Simulation summary

According to DFT (r2SCAN), X2-Lu$_2$SiO$_5$ has a static dielectric constant ε$_0$ of 11.